DFT results

[DFT-r2SCAN] Al substituting for Ni at the coincidence interface of Si-terminated NiSi2(111) with N-terminated TiN(111), interfacial solute density of one atom per 0.88 nm², 7:12 surface cells in coincidence at 10.9°, TiN side strained by -2.8% and -2.8% (remark: this method missed its lab check; an idealized interface, with no sites tried inside the TiN; may not be fully relaxed; the conductor would break within itself first; the fracture surfaces are metastable): Rice-Wang change in the work of separation per solute atom (negative if embrittling) (solute on the NiSi2 fracture surface) = -1.48 eV, change in the work of separation per area (solute on the NiSi2 fracture surface) = -0.27 J/m²
[HSE06 on r2SCAN geometries] amorphous Ga-Zn oxide (Ga:Zn = 2:1), O atom (bonded to 2 Ga and 1 Zn; 2.62 Å from the defect) at an O vacancy holding one H (charge -1; as H on metal; the missing O was bonded to 2 Ga and 1 Zn; nearest metals Ga at 1.4 Å, Zn at 1.8 Å, Ga at 2.2 Å, Ga at 3.1 Å and Ga at 3.2 Å) (remark: such values missed their lab check; a learned potential made the glass; metals trap two of the electrons): quadrupole coupling C_Q of ¹⁷O = 4.59 MHz
[TASK] N on O's site with added H near the interface of amorphous HfO2 on amorphous In2O3, 0.6 Å into the amorphous In2O3 from interface 1 (remark: one site in one model; a metastable level in HSE06; the glass itself may hold the carrier; the passivant doesn't stay bonded at the defect; its depth differs with its charge; the same calculation in HSE06 missed its lab check): transition level above valence band of amorphous In2O3 (+1/0) = 0.63 eV
[DFT-HSE06] diamond cubic silicon in Fd-3m, complex formed by a substitutional Ga impurity and a Ni interstitial defect, charge 0, spin 1/2, about Cs symmetry, nucleus: Ni with 5 Si at 2.31 to 2.36 Å and 1 Ga at 2.37 Å, part of the defect and with the most spin (remark: transition-metal guests' couplings missed their lab check; much of the isotropic part may be the PAW potential's error; the orbital term is left out, and may be large): principal ⁶¹Ni hyperfine value (smallest in size) = 7.84 MHz, principal ⁶¹Ni hyperfine value (middle in size) = 8.93 MHz, principal ⁶¹Ni hyperfine value (largest in size) = 149 MHz, core-polarization part of the isotropic ⁶¹Ni hyperfine coupling = 47.1 MHz
[DFT-HSE06] HZO in P2_1, Zn incorporated on the Zr sublattice, chemically ordered alloy: distance from the Zn atom to its nearest neighbour, O (charge 0) = 1.94 Å, displacement of the Zn atom from the lattice site (charge 0) = 0.33 Å, distance from the Zn atom to its nearest neighbour, O (charge -2) = 2.00 Å, displacement of the Zn atom from the lattice site (charge -2) = 0.21 Å
[HSE06 on r2SCAN geometries] In-Ga-Zn oxide (amorphous, 2:1:1 metal atomic ratio), O atom (bonded to 2 In and 1 Ga; 3.38 Å from the defect) at an O vacancy with one H 2.6 Å away (charge -1; as H on metal; the missing O was bonded to 3 In; the metals nearest to the vacant site are In at 1.7 Å, In at 1.8 Å, In at 2.3 Å, In at 3.1 Å and Ga at 3.4 Å) (remark: such values missed their lab check; a learned potential made the glass; it may ionize in a larger cell; metals trap two of the electrons, and in HSE06 such forms are almost never as stable as charge +1): quadrupole coupling C_Q of ¹⁷O = 5.21 MHz
[DFT-r2SCAN] Ta at the Cu(111)/C-terminated 3C-SiC(-1-1-1) coincidence interface, interfacial solute density of one atom per 0.72 nm², 13:9 surface cells in coincidence at 13.9°, SiC side strained by -1.4% and -1.4% (remark: this method missed its lab check; an idealized interface, with no sites tried inside the SiC): Rice-Wang change in the work of separation per solute atom (negative if embrittling) (solute on the Cu fracture surface) = 1.38 eV, change in the work of separation per area (solute on the Cu fracture surface) = 0.31 J/m²
[DFT-r2SCAN] copper in Fm-3m, interstitial O paired with Mn substituting for Cu, 1.85 Å pair in a 108-site cell, 3 host atoms common to both first shells, O–Cu coordination number 3: magnetic moment of Mn = 3.78 μB, magnetic moment of O = 0.03 μB